DFT results

Formula & Space group & Case & Theory & Remark & Result \\
\hline
LaYZn2In2 & P-3m1 & - & PET-MAD-S 1.6 (machine-learned potential) & without LO-TO splitting & highest optical phonon frequency at Γ 186 cm^-1 \\
SrGaAlS4 & P4/nbm & (100)-oriented surface, 11.0 Å thin film & HSE06 & - & mean nearest-neighbour (NN) spacing 2.380 Å; film thickness (nucleus to nucleus) 9.945 Å; separation of the closest pair of atoms 2.244 Å \\
CoCu7 & P2_1/m & (010)-oriented surface, 3.7 Å thin film & PBEsol & - & surface energy σ 2.0 J/m^2 \\
Ta2CrS6 & C2/m & sheet, 1 layer & r2SCAN & - & magnetization M 0.3 μB/atom \\
ZrFeCo2 & C2/m & V_Zr (q = 0) defect (20-fold site), 36-atom supercell, referenced to the pure elements & MACE-MPA-0 (machine-learned potential) & - & formation energy 3.5 eV \\
Bi2PoSe2 & R3m & freestanding sheet, layer count 1 & TASK & - & orientationally averaged effective hole mass (harmonic average) 0.489 mₑ \\
Y3ZrRh4 & P4/mmm & - & HSE06 & - & electronic density of states near the Fermi level (within about 0.4 eV) 0.446 states/eV per atom \\
TaSn3S7Se & P3m1 & Sb_Ta defect, sublattice concentration 1/4 & rVV10 & - & electronic density of states near the Fermi level (within about 0.4 eV) 0.181 states/eV per atom \\
Sr2Au3Ga & Pmm2 & - & PET-OMAD-S (machine-learned potential) & - & incompressibility 54 GPa \\
Ni4AuS8 & F-43m & In substituting for Au, 1 in 4 & HSE06 & - & substitutional energy -0.5 eV \\
Co11IrPd12 & P3m1 & - & r2SCAN & - & electronic density of states near the Fermi level (within about 0.4 eV) 0.811 states/eV per atom; spin polarization around the Fermi energy -61.89 %; highest spin moment of any atom 2.192 μB \\
TaWCr2 & P4/mmm & Hf_Ta defect, doped with 25% hafnium & MS-PBEl & - & electronic density of states near the Fermi level (within about 0.4 eV) 0.741 states/eV per atom \\
Heusler MnRh2Al & - & (110)-oriented surface, 4.2 Å thin film & HSE06 & - & magnetization M 1.2 μB/atom \\
Cs2ZnSnTe4 & I-42m & (100)-oriented surface, 13.5 Å thin film & HSE06 & - & CBM depth below vacuum 3.7 eV \\
TiZn & P4/mmm & - & HSE06 & - & calculated electronic band gap 0.0 eV \\
CaSnN2 & I-42d & P_N defect, sublattice concentration 1/16 & HSE06 & - & substitutional energy 0.2 eV \\
Na3Ca2BiO6 & Fddd & Ca_i (q = 0) defect, 24 atoms per supercell & PBEsol+D3(BJ) & - & calculated largest spacing between adjacent energy levels near the Fermi level 2.433 eV; calculated E_LUMO − E_HOMO 0.624 eV \\
MgY4Te5 & I4/m & V_Y (q = 0) defect, 30 atoms per supercell & HSE06 & - & electronic density of states near the Fermi level (within about 0.4 eV) 0.404 states/eV per atom \\
Hf2Co4Ga3 & C2/m & (001)-oriented surface, 7.8 Å thin film & r2SCAN & doubtful & highest spin moment of any atom 1.270 μB \\
BaIrAs2 & - & (001) thin film, approximately 11 Å thick, indexed in the ordered unit cell, with Ni on the outermost Ir sites & HISS & - & electronic density of states near the Fermi level (within about 0.2 eV) 0.415 states/eV per atom \\
Ca2BN2Cl & Pnma & (001) surface, 13.4 Å film & HSE06 & - & valence band maximum below the vacuum level 3.3 eV \\
Ti3WGeSi7 & P2 & V_Si (q = 0) defect (site 6 of 7), 36 atoms per supercell & HISS & - & electronic density of states near the Fermi level (within about 0.4 eV) 0.281 states/eV per atom \\
Ti3WAl2C2 & P3m1 & - & HSE06 & - & electronic density of states near the Fermi level (within about 0.2 eV) 0.247 states/eV per atom \\
ZrPd2Cu & Pmmn & (100)-oriented surface, 4.6 Å thin film & HISS+SOC & - & electronic density of states near the Fermi level (within about 0.2 eV) 0.395 states/eV per atom \\
HfZr3Se8 & R-3m & sheet, 1 layer & HSE06+D3 & - & CBM depth below vacuum 5.0 eV \\
CaYO2Cl & C2/m & (010)-oriented surface, 7.9 Å thin film & r²SCAN+D3(BJ)-ATM & - & CBM depth below vacuum 1.2 eV \\
TaWCo3Ni3 & Amm2 & - & PBEsol & - & mean atomic volume 11 Å^3/atom \\
Rb7Au5O2 & Immm & - & LDA & doubtful: a label or description may not fit the structure that was computed & calculated E_LUMO − E_HOMO 0.000 eV \\
GaAlN2 & P3m1 & Si_N defect (site 7 of 8), doped with 4.17% silicon & HSE06 & - & calculated largest spacing between adjacent energy levels near the Fermi level 1.269 eV; calculated E_LUMO − E_HOMO 0.000 eV; highest spin moment of any atom 0.197 μB \\
inverse perovskite Ba3PbO & - & Sb_Pb defect, sublattice concentration 1/7 & MS-B86bl & doubtful: it includes the strain energy of another functional's geometry & substitutional energy -0.7 eV \\
HfScMn4Al8 & P4/mmm & - & HSE06 & doubtful: it includes the strain energy of another functional's geometry & enthalpy of formation -0.2 eV per atom \\
Sc3Pd2Zn & P4/mmm & (110)-oriented surface, 7.0 Å thin film & PBEsol & - & surface energy σ 1.4 J/m^2 \\